First-principles data

## the gas-phase dissociative ionization e⁻ + SnMe(NMe2) → SnMe⁺ + NMe2 + 2 e⁻
B2GP-PLYP-D3(BJ)//ωB97X-D3(BJ) results
remark: not checked against measurements
thermochemical threshold E<sub>th</sub>(0 K): 9.51 eV

## the gas-phase dissociative ionization e⁻ + SiCpF → SiF + Cp⁺ + 2 e⁻
B2GP-PLYP-D3(BJ)//ωB97X-D3(BJ) results
remark: not checked against measurements
thermochemical threshold E<sub>th</sub>(0 K): 11.49 eV

## gas-phase dissociative electron attachment e⁻ + SiH2Me → SiH2 + CH3⁻
B2GP-PLYP-D3(BJ)//ωB97X-D3(BJ) results
remark: not checked against measurements
thermochemical threshold E<sub>th</sub>(0 K): 2.83 eV

## the gas-phase dissociative electron attachment e⁻ + HfCl2I → HfCl2 + I⁻
B2GP-PLYP-D3(BJ)//ωB97X-D3(BJ) results
remark: not checked against measurements; spin-contaminated
thermochemical threshold E<sub>th</sub>(0 K): 0.87 eV

## the gas-phase ion-pair formation e⁻ + AsH2(OiPr) → AsH(OiPr)⁺ + H⁻ + e⁻
ωB97M-V//ωB97X-D3(BJ) results
remark: not checked against measurements
thermochemical threshold E<sub>th</sub>(0 K): 9.81 eV

## gas-phase ion-pair dissociation e⁻ + RuOF<sub>4</sub> → RuOF<sub>3</sub>⁺ + F⁻ + e⁻
r²SCAN-D4//ωB97X-D3(BJ) results
remark: not checked against measurements
thermochemical threshold E<sub>th</sub>(0 K): 10.47 eV

## the gas-phase dissociative ionization e⁻ + NBr3 → NBr2⁺ + Br + 2 e⁻
r²SCAN-D4//ωB97X-D3(BJ) results
remark: not checked against measurements
thermochemical threshold E<sub>th</sub>(0 K): 10.60 eV

## the gas-phase dissociative electron attachment e⁻ + GaEt2 → GaEt + C2H5⁻
PBE0-D3(BJ)//ωB97X-D3(BJ) results
remark: not checked against measurements
thermochemical threshold E<sub>th</sub>(0 K): 1.66 eV

## the gas-phase dissociative electron attachment e⁻ + TiMe4 → TiMe3⁻ + CH3
B2GP-PLYP-D3(BJ)//ωB97X-D3(BJ) results
remark: not checked against measurements; a ground state's spin is unsure
thermochemical threshold E<sub>th</sub>(0 K): 2.28 eV

## the gas-phase dissociative ionization e⁻ + Zr(OMe)4(CO) → Zr(OMe)4 + CO⁺ + 2 e⁻
ωB97M-V//ωB97X-D3(BJ) results
remark: not checked against measurements
thermochemical threshold E<sub>th</sub>(0 K): 14.30 eV

## gas-phase dissociative electron attachment e⁻ + PH2(NMe2) → PH(NMe2)⁻ + H
CCSD(T)//ωB97X-D3(BJ) results
remark: not checked against measurements
thermochemical threshold E<sub>th</sub>(0 K): 2.37 eV

## gas-phase dissociative electron attachment e⁻ + Si(NMe2)(OMe) → Si(NMe2) + OCH3⁻
r²SCAN-D4//ωB97X-D3(BJ) results
remark: not checked against measurements
thermochemical threshold E<sub>th</sub>(0 K): 2.91 eV

## dissociative ionization of gaseous SiH(SiH<sub>3</sub>)<sub>2</sub> to SiH<sub>3</sub>SiH⁺ + SiH<sub>3</sub> + 2e⁻ by electron impact
ωB97M-V//ωB97X-D3(BJ) results
remark: not checked against measurements
thermochemical threshold E<sub>th</sub>(0 K): 10.70 eV

## Br⁻ production by DEA to gas-phase GaFBr<sub>2</sub> with GaFBr as the neutral fragment
ωB97M-V//ωB97X-D3(BJ) results
remark: not checked against measurements
thermochemical threshold E<sub>th</sub>(0 K): 0.19 eV

## gas-phase dissociative ionization e⁻ + SnMe3(NHMe) → SnMe3 + NHMe⁺ (rearranged) + 2 e⁻
PBE0-D3(BJ)//ωB97X-D3(BJ) results
remark: not checked against measurements
thermochemical threshold E<sub>th</sub>(0 K): 8.92 eV

## dissociative electron capture by gaseous SiH(OSiH<sub>3</sub>) to give Si(OSiH<sub>3</sub>)⁻ and atomic hydrogen
r²SCAN-D4//ωB97X-D3(BJ) results
remark: not checked against measurements
thermochemical threshold E<sub>th</sub>(0 K): 2.04 eV

## dissociative electron capture by gaseous SiF<sub>2</sub>BrI to give SiF<sub>2</sub>I⁻ and atomic bromine
ωB97M-V//ωB97X-D3(BJ) results
remark: not checked against measurements
thermochemical threshold E<sub>th</sub>(0 K): 0.99 eV

## gas-phase dissociative ionization e⁻ + ZnCl(NEtMe) → ZnCl⁺ + NEtMe + 2 e⁻
B2GP-PLYP-D3(BJ)//ωB97X-D3(BJ) results
remark: not checked against measurements
thermochemical threshold E<sub>th</sub>(0 K): 11.83 eV

## the gas-phase dissociative electron attachment e⁻ + iPr-fmd → (CH3)2CHNCHN + iPr⁻, parent molecule: the neutral radical of the N,N'-diisopropylformamidinato ligand
ωB97M-V//ωB97X-D3(BJ) results
remark: not checked against measurements
thermochemical threshold E<sub>th</sub>(0 K): 3.54 eV

## the gas-phase dissociative ionization e⁻ + AlMe(NEt2) → Al(NEt2)⁺ + CH3 + 2 e⁻
PBE0-D3(BJ)//ωB97X-D3(BJ) results
remark: not checked against measurements
thermochemical threshold E<sub>th</sub>(0 K): 9.21 eV

## process GaHCl<sub>2</sub>(g) + e⁻ → GaHCl(g) + Cl⁺(g) + 2e⁻
CCSD(T)//ωB97X-D3(BJ) results
remark: not checked against measurements
thermochemical threshold E<sub>th</sub>(0 K): 17.26 eV

## the gas-phase dissociative ionization e⁻ + GeF4(thf) → GeF4 + THF⁺ + 2 e⁻, thf: tetrahydrofuran
ωB97M-V//ωB97X-D3(BJ) results
remark: not checked against measurements
thermochemical threshold E<sub>th</sub>(0 K): 9.85 eV

## the gas-phase dissociative electron attachment e⁻ + CH3Cl → CH2Cl + H⁻
r²SCAN-D4//ωB97X-D3(BJ) results
remark: not checked against measurements
thermochemical threshold E<sub>th</sub>(0 K): 3.29 eV

## the gas-phase ion-pair formation e⁻ + HfMeCl → HfMe⁺ + Cl⁻ + e⁻
CCSD(T)//ωB97X-D3(BJ) results
remark: not checked against measurements; spin-contaminated
thermochemical threshold E<sub>th</sub>(0 K): 8.08 eV